formula	symmetry	case	theory	remark	result
bare TiN(100) compared with a-Si3N4 terminated by 4.3 NH2 and 4.3 NH groups per nm²	-	initial uptake of tricarbonyl(1,3-cyclohexadiene)ruthenium after the inhibitor bis(dimethylamino)dimethylsilane (100 Pa; a full layer wherever it stays), P_prec = 10 Pa	transition-state theory on r2SCAN+rVV10 (no better than guessing on published processes)	this method missed its lab check on sticking probabilities; first steps on ideal surfaces, not a film's selectivity; one patch of a glass that a learned potential made; the limits are for a further step that takes 1 s or no time; the slab has a lower form; this approach missed its lab check on selectivity; uptake on TiN(100) is rough	lower limit of log10(uptake rate on TiN(100) / uptake rate on Si3N4) at 350 °C 9.8; upper estimate of the log10 relative uptake rate, TiN (100) versus Si3N4, at 350 °C 11.9
cubic Rh	Fm-3m, #225	free-standing (100) nanofilm (thickness 3.04 nm), 16-atomic-layer film with current flowing along [011] at 300 K	DFT (r2SCAN)	not checked against measurements	width-normalized ballistic conductance at ΔEF = -0.2 eV 68.3 G₀/nm; width-normalized ballistic conductance at ΔEF = -0.1 eV 69.2 G₀/nm; width-normalized ballistic conductance at ΔEF = +0.1 eV 71.4 G₀/nm; width-normalized ballistic conductance at ΔEF = +0.2 eV 71.2 G₀/nm
beta-Si3N4	P63/m	S on N's site, charge -2, spin 1/2, on the N site with 3 Si at a mean 1.74 Å, about C1 symmetry, nucleus: Si with 3 N at 1.77 to 1.85 Å and 1 Si at 2.44 Å, 3.03 Å from the atom with the most spin	PBEsol on HSE06 geometries	this charge is never the stable one; the isotropic part lacks core polarization	Si-29 contact hyperfine constant -45.4 MHz; A_dip(²⁹Si) (A∥ = A_iso + 2A_dip) -9.51 MHz
amorphous 2:2:1 indium-gallium-zinc oxide	-	Ga atom (bonded to 4 O; 3.87 Å from the defect) at interstitial H (charge -1; as H on metal; nearest metals In at 1.7 Å, In at 3.1 Å, In at 3.2 Å, Ga at 3.4 Å and Ga at 3.5 Å)	HSE06 on r2SCAN geometries	such values missed their lab check; a learned potential made the glass; usually not the lowest form at this charge; includes a lasting rearrangement of the glass	gallium-71 quadrupolar coupling C_Q -13.0 MHz
a free-standing (111) film of 5 cation layers cut from polar orthorhombic (Pca21) Hf0.5Zr0.5O2	-	polar axis c, Hf and Zr in alternate planes, 1×2 cell, with 3 × (F⁻ added on the positive face and O replaced by F on the negative face) per 91 Å² cell	r2SCAN+rVV10	not checked against measurements	ratio of mid-film to bulk polar displacement along the bulk polar direction 126 %; magnitude of the in-plane cation off-centering relative to the anions at the slab center 0.279 Å; polar displacement of cations relative to anions at the film center, toward the positive surface 0.237 Å
a-InGaO (In:Ga = 1:5)	-	O atom (neighbours Ga at 1.85 Å (which has 4 O), Ga at 1.90 Å (4 O), Ga at 1.96 Å (5 O); 2.46 Å from the defect) at an O vacancy holding two H (charge +1; as two H on metals; the missing O was bonded to 1 In and 3 Ga; nearest metals Ga at 2.1 Å, Ga at 2.3 Å, In at 2.3 Å, Ga at 2.9 Å and In at 3.6 Å)	LAK on r2SCAN geometries	a learned potential made the glass; the structure isn't a minimum in HSE06; this form is never the stable one in HSE06	s-orbital spin population in the atom's PAW sphere 0.003 electrons; α minus β p-electron population in the atom's PAW sphere 0.071 electrons
gas-phase dissociative ionization e⁻ + GeCl3(dmae) → GeCl3⁺ + dmae + 2 e⁻	-	dmae: 2-dimethylaminoethoxo	PBE0-D3(BJ)//ωB97X-D3(BJ)	not checked against measurements	thermochemical threshold Eth(0 K) 12.02 eV
tetragonal La3Nb2N6	I4/mmm, #139	DFT-r2SCAN optimised crystal structure	HSE06 + Boltzmann transport with a constant mean free path	the same calculation in r2SCAN missed its lab check; so anisotropic that a polycrystal's value can lie far from the mean; numerically unsure, as it hardly conducts in one direction	apparent charge-carrier density from the modulus of the mean Hall constant at 295 K 0.788 ×10²² cm⁻³
Mo(PF3)6 adsorbed on the Si-terminated (112) surface of tetragonal MoSi2 precovered with Si at 15.7 nm⁻²	-	surface cell area 1.65 nm²	RPBE//rev-vdW-DF2	the same calculation in rev-vdW-DF2 missed its lab check on clean surfaces; the surface itself rearranges; the layer rearranges into a lower form than its reference; the search may have missed a lower arrangement of the layer; the layer is metastable	adsorption energy E_ads (negative = bound) -0.24 eV; weakening of adsorption relative to the clean surface (positive if weaker) -0.58 eV
amorphous In-Zn oxide (In:Zn = 1:3)	-	O atom (bonded to 1 In and 3 Zn; 2.48 Å from the defect) at an O vacancy holding one H (charge -1; as H on metal; the missing O was bonded to 1 In and 3 Zn; nearest metals Zn at 1.9 Å, Zn at 2.0 Å, Zn at 2.1 Å, In at 2.1 Å and Zn at 3.0 Å)	DFT (r2SCAN)	not checked against measurements; a learned potential made the glass; it may ionize in a larger cell; metals trap two of the electrons, and in HSE06 such forms are almost never as stable as charge +1; without the cell's charged background, about 0.2 eV higher per unit of positive charge; with the core hole its sign may differ	O 1s BE shift (initial state only) vs. mean O BE of the defect-free film 0.47 eV; initial-state oxygen 1s core-electron binding energy minus that of the same atom without the defect 0.18 eV
the gas-phase dissociative ionization e⁻ + BCl2(OSiMe3) → BCl2 + OSiMe3⁺ (rearranged) + 2 e⁻	-	-	PBE0-D3(BJ)//ωB97X-D3(BJ)	not checked against measurements	thermochemical threshold Eth(0 K) 12.34 eV
(2×1)-reconstructed Ge(100) surface with each dimer atom capped by a single H	-	gain peak (mostly the antisymmetric deformation of CH3 bonded to N) in the infrared difference spectrum (after less before, reacting groups only, field normal to the surface, 20 cm-1 line width) of the step Ge-H* + Hf(NMe2)4 → Ge-Hf(NMe2)3* + HNMe2, cell area 1.3 nm²	r2SCAN+rVV10	the product may have lower forms	harmonic wavenumber 1506 cm^-1
gas-phase reaction SiH3OH → SiH2O + H2	-	-	r2SCAN-D4//PBE0-D3(BJ)	the same calculation in ωB97M-V missed its lab check on main-group barriers	ΔH‡(298 K), single step 255.0 kJ/mol
Hf(CH3O)(MeCp)2(CH3)(NH2) adsorbed on Hf/N-terminated HfN(100)	-	-	optB88-vdW//rev-vdW-DF2	the same calculation in rev-vdW-DF2 missed its lab check; the program warned about an electronic state; some starts fell apart, so it may be short-lived	formation energy with Hf(s), CH4(g), H2O(g), NH3(g) and H2(g) as reference species 7.68 eV
the gas-phase dissociation InH2(PH3) → InH2 + PH3	-	-	CCSD(T)//ωB97X-D3(BJ)	not checked against measurements	bond cleavage energy at 0 K 0.32 eV
Si2Cl6 on Si(111) whose top Si atoms each carry one CH3	-	non-dissociative adsorption, θ = 0.87 nm⁻²	rev-vdW-DF2//r2SCAN+rVV10	not checked against measurements	adsorption energy (negative if bound) -0.36 eV